DFT results

Q: What does PBEsol give for a lutetium dopant on a scandium site ($\mathrm{Lu_{Sc}}$) in RbKSc$_2$S$_4$ in #187 (substitution level 1/8)?
A: The calculated max. energy gap near E$_F$ is 1.680 eV and the calculated ε(lowest unoccupied) − ε(highest occupied) is 1.680 eV.

Task: estimate the rev-vdW-DF2 result for the (100) surface plane of Rh$_2$Pt in #139 (9.5 Å slab) (remark: doubtful: it includes the strain energy of another functional's geometry).
Answer: surface formation energy 2.7 J/m²

Q: What does r2SCAN+rVV10 give for an oxygen dopant on a nitrogen site ($\mathrm{O_{N}}$) (next to 4 Ga) in ordered In$_{0.6}$Ga$_{0.4}$N in #119 (substitution level 1/25)?
A: The substitutional energy is -2.0 eV.

Task: estimate the r2SCAN result for the (100) surface plane of Sr$_2$Ti$_2$As$_2$OF$_2$ in #139 (6.0 Å slab).
Answer: average distance from each atom to its closest neighbor 2.299 Å, slab thickness d between the centres of the outermost atoms 4.267 Å and closest atom–atom distance 1.942 Å

Q: What does PBEsol give for the (11-20) surface of PdCuSn2 in P-3m1 (8.2 Å film)?
A: The E$_{vac}$ − E$_F$ is 4.5 eV.

Task: estimate the r2SCAN result for YRh4CuGa2 in P4/mmm.
Answer: lattice parameter a 4.340 Å and lattice parameter c 6.242 Å

Task: estimate the optPBE-vdW result for MoPt$_2$Cu in #65.
Answer: mean atomic volume 15 Å³/atom

Task: estimate the PBEsol result for a neutral Li interstitial in BSF in Amm2 (24-atom cell, from the pure elements) (remark: doubtful: it includes the strain energy of another functional's geometry).
Answer: ΔE$_f$ -0.6 eV

Task: estimate the HSE06 result for the (11$\bar{2}$0) surface plane of CsScS$_2$ in #160 (13.4 Å slab).
Answer: calculated E$_{gap}$ 2.9 eV

Q: What does r2SCAN give for Na substituting for Ca in CaO2 in C2/c (1 in 18)?
A: The lattice parameter a is 7.082 Å, the b lattice parameter is 3.558 Å, the lattice parameter c is 6.683 Å, the average distance from the dopant site to its 8 nearest neighbors is 2.453 Å and the volume change per atom is 0.049 %.

Task: estimate the HSE06 result for a neutral vacant zinc site ($\mathrm{Va_{Zn}}$) in Hf$_5$Zn in #123 (24 atoms/cell).
Answer: density of states within about 0.4 eV of the Fermi energy 0.811 states/eV per atom

Task: estimate the r2SCAN result for neutral interstitial hydrogen ($\mathrm{H_{i}}$) in TiV$_2$Cr in #123 (32 atoms/cell).
Answer: maximum host-atom displacement 0.042 Å